First-principles data

We ran Stillinger-Weber (force field) on a sheet of WS2 (+1.6% uniaxial strain in its plane, at right angles to a shortest lattice vector) and found that its strain energy Es is 2.744 meV atom⁻¹ and its uniaxial stress as force per unit width (positive for tension) is 1.926 N/m. We ran MACE-MPA-0 (machine-learned potential) on RbFeCl3 (space group #194) (+1% biaxial strain in the (0001) plane) and found that its strain energy Es is 0.530 meV atom⁻¹ and its direction-averaged in-plane stress σip (positive for tension) is 0.303 GPa. When ordered MoS1.5Se0.5 (space group #156) (+1% uniaxial strain along [1-100], other dimensions held) is calculated with GFN1-xTB (tight binding) (remark: doubtful: it relaxed to a cell whose proportions differ from the given one's by over 8%), the strain energy Es is 0.799 meV atom⁻¹ and the uniaxial stress (tension positive) is 1.373 GPa. When HfGe2SiO8 (space group P3) (+1.2% biaxial strain in the (0001) plane) is calculated with CHGNet 0.3.0 (machine-learned potential), the strain energy Es is 0.683 meV atom⁻¹ and the direction-averaged in-plane stress σip (positive for tension) is 0.443 GPa. We ran PET-OMat-S (machine-learned potential) on FeB-type TiSi (space group Pnma) (+0.8% uniaxial strain along [010]) and found that its strain energy Es is 0.545 meV atom⁻¹ and its uniaxial stress (tension positive) is 1.525 GPa. We ran HSE06 on ordered BaZr0.5Ti0.5O3 (space group #123) (-1.2% biaxial strain in the (001) plane) (remark: doubtful: it includes the strain energy of another functional's geometry) and found that its strain energy Es is 7.290 meV atom⁻¹. When Ga2AlP3 (space group #44) (+6.75% shear strain between [001] and [100]) is calculated with GFN1-xTB (tight binding), the strain energy Es is 15.71 meV atom⁻¹ and the shear component of the stress tensor is 3.386 GPa. When LuFe2O4 (space group C2/m) (-1% biaxial strain in the (001) plane) is calculated with MACE-MPA-0 (machine-learned potential), the strain energy Es is -4.841 meV atom⁻¹ and the direction-averaged in-plane stress σip (positive for tension) is -1.748 GPa. We ran GGA-PBEsol on LaYSc2O6 (space group I-42m) (+0.5% biaxial strain in the (110) plane) and found that its strain energy Es is 0.591 meV atom⁻¹ and its direction-averaged in-plane stress σip (positive for tension) is 1.785 GPa. When AgPt3Au2 (space group #5) (-0.8% biaxial strain in the (001) plane) is calculated with EAM (force field), the strain energy Es is 1.771 meV atom⁻¹ and the direction-averaged in-plane stress σip (positive for tension) is -2.291 GPa. We ran GGA-PBEsol on Cu2ZnZrS4 (space group #121) (-0.75% uniaxial strain along [001]) and found that its strain energy Es is 0.144 meV atom⁻¹ and its uniaxial stress (tension positive) is -0.284 GPa. We ran r2SCAN+D4 on ordered GaTe0.5Se0.5 (space group #164) (-3.6% uniaxial strain along [0001]) and found that its strain energy Es is 3.583 meV atom⁻¹ and its uniaxial stress (tension positive) is -1.137 GPa. We ran GGA-PBE on alpha-quartz SiO2 (space group P3221) (-1.5% biaxial strain in the (0001) plane) and found that its strain energy Es is 1.569 meV atom⁻¹ and its direction-averaged in-plane stress σip (positive for tension) is -1.388 GPa. We ran PET-MAD-S 1.6+D3(BJ) (machine-learned potential) on In4N3Cl3 (space group Cm) (+0.5% biaxial strain in the (001) plane) and found that its strain energy Es is 0.296 meV atom⁻¹ and its direction-averaged in-plane stress σip (positive for tension) is 0.469 GPa. We ran PET-OMAD-S (machine-learned potential) on Ti4CN3 (space group R-3m) (+1.5% biaxial strain in the (0001) plane, other dimensions held) and found that its strain energy Es is 8.144 meV atom⁻¹ and its direction-averaged in-plane stress σip (positive for tension) is 8.783 GPa. We ran GGA-PBE on In2Ga4ScAlSe12 (space group #1) (+0.75% biaxial strain in the (010) plane) (remark: doubtful: it includes the strain energy of another functional's geometry) and found that its strain energy Es is -2.088 meV atom⁻¹. We ran PBE+D3(BJ) on ordered In0.25Ga0.75Te (space group #156) (+2% uniaxial strain along [1-100]) and found that its strain energy Es is 2.133 meV atom⁻¹ and its uniaxial stress (tension positive) is 1.141 GPa. We ran SevenNet-0 (machine-learned potential) on HfTi2Nb2N5 (space group R3m) (-1% uniaxial strain along [11-20]) and found that its strain energy Es is 0.594 meV atom⁻¹ and its uniaxial stress (tension positive) is -1.781 GPa. When ZrNb2CN2 (space group #139) (-1.5% biaxial strain in the (110) plane) is calculated with MACE-MPA-0 (machine-learned potential), the strain energy Es is 10.85 meV atom⁻¹ and the direction-averaged in-plane stress σip (positive for tension) is -10.41 GPa. When Cs3ZnCl5 (space group #140) (+1.5% uniaxial strain along [100], other dimensions held) is calculated with GGA-PBEsol, the strain energy Es is 0.230 meV atom⁻¹ and the uniaxial stress (tension positive) is 0.272 GPa. We ran GGA-PBEsol on spinel ZnGa2O4 (space group Fd-3m) (+3.6% uniaxial strain along [111], other dimensions held) and found that its strain energy Es is 13.01 meV atom⁻¹ and its uniaxial stress (tension positive) is 11.30 GPa. When ordered Cd0.5Hg0.5S0.5Te0.5 (space group #156) (+0.5% uniaxial strain along [0001]) is calculated with r2SCAN+SOC, the strain energy Es is 0.138 meV atom⁻¹ and the uniaxial stress (tension positive) is 0.304 GPa. When Co3Ni2Si10 (space group #12) (+2% uniaxial strain along [010], other dimensions held) is calculated with MACE-MPA-0 (machine-learned potential), the strain energy Es is 4.628 meV atom⁻¹ and the uniaxial stress (tension positive) is 5.484 GPa. When B2 MnAu (+3% biaxial strain in the (111) plane) is calculated with SevenNet-l3i5 (machine-learned potential), the strain energy Es is 17.87 meV atom⁻¹ and the direction-averaged in-plane stress σip (positive for tension) is 5.640 GPa. When HfWN2 (space group P-6m2) (+2% biaxial strain in the (10-10) plane) is calculated with SevenNet-l3i5 (machine-learned potential), the strain energy Es is 14.20 meV atom⁻¹ and the direction-averaged in-plane stress σip (positive for tension) is 10.56 GPa. We ran PBE+D3(BJ) on Hf3Zr2S10 (space group P-3m1) (+3% shear strain between [1-100] and [11-20]) and found that its strain energy Es is 3.522 meV atom⁻¹ and its shear component of the stress tensor is 1.739 GPa. We ran GGA-PBE on Cd4Zn2S3Se3 (space group P3m1) (-0.75% biaxial strain in the (0001) plane) and found that its strain energy Es is 1.012 meV atom⁻¹ and its direction-averaged in-plane stress σip (positive for tension) is -0.684 GPa. We ran PET-OMat-S+D3(BJ) (machine-learned potential) on HfSSe (space group #156) (+1.2% shear strain between [11-20] and [1-100]) and found that its strain energy Es is 0.516 meV atom⁻¹ and its shear component of the stress tensor is 0.603 GPa. When Cs2PbSnI6 (space group P4/m) (-3% biaxial strain in the (001) plane) is calculated with GGA-PBEsol, the strain energy Es is 9.843 meV atom⁻¹ and the direction-averaged in-plane stress σip (positive for tension) is -1.211 GPa. When α-Co (space group #194) (+2.4% biaxial strain in the (0001) plane) is calculated with PET-OMat-S (machine-learned potential), the strain energy Es is 13.57 meV atom⁻¹ and the direction-averaged in-plane stress σip (positive for tension) is 8.056 GPa. We ran LDA on CsTlF3 (space group #225) (-2% biaxial strain in the (001) plane) and found that its strain energy Es is 6.703 meV atom⁻¹ and its direction-averaged in-plane stress σip (positive for tension) is -2.371 GPa. We ran PET-OMAD-S (machine-learned potential) on B11 TiAg (+0.75% biaxial strain in the (001) plane) and found that its strain energy Es is 0.778 meV atom⁻¹ and its direction-averaged in-plane stress σip (positive for tension) is 0.929 GPa.